2-atom Rh cluster on β-Si<sub>3</sub>N<sub>4</sub>(10-10) with 4.5 NH<sub>2</sub> and 4.5 NH per nm², lowest form found, unreacted with the surface by HSE06+D3(BJ)//r2SCAN+rVV10 (remark: the same calculation in r2SCAN+rVV10 missed its lab check; an atom lies within the surface; may include a change of the surface itself) -> cluster binding energy per atom vs. separated adatoms on the surface (positive = bound) 0.21 eV, detachment energy of one atom to an isolated adatom 0.42 eV
6-atom Au nucleus on a Mo(110) substrate, lowest form found, unreacted with the surface by RPBE (remark: the same calculation in r2SCAN+rVV10 missed its lab check) -> cluster binding energy per atom vs. separated adatoms on the surface (positive = bound) -0.04 eV, detachment energy of one atom to an isolated adatom -0.18 eV, energy per atom above the bulk-metal reference -0.65 eV, E<sub>b</sub>/n relative to isolated gas-phase atoms (positive = bound) 3.11 eV, fragmentation energy into adsorbed clusters of 3 and 3 atoms -0.02 eV